Simulation summary

| crystal | symmetry | system | method | 300 K electron mean free path [nm] |
|---|---|---|---|---|
| rock-salt HfN | Fm-3m | - | DFT (PBEsol) | 6.035 |
| ordered Hf₀.₅Ti₀.₅N | No. 123 | 1/1 superlattice | DFT (PBEsol) | 3.557 |
| B2 HfRu | Pm-3m | - | DFT (PBEsol) | 47.38 |
| Ta | Im-3m | - | r2SCAN meta-GGA | 3.352 |
| AuGa2 | Fm-3m | - | DFT (PBEsol) | 11.42 |
| L12 ScAl3 | Pm-3m | on the lattice of ScGa3 | r2SCAN meta-GGA | 23.29 |
| AlB2-type NbB₂ | - | - | DFT (PBEsol) | 7.656 |
| α-Zr | P63/mmc | +1.2% uniaxial strain along [11-20] | DFT (PBEsol) | 2.981 |